First-principles data

Q: What does r2SCAN+rVV10 give for a (10-10)-oriented surface of W3KTe3 (P6_3/m, no. 176)?
A: The work function is 2.9 eV.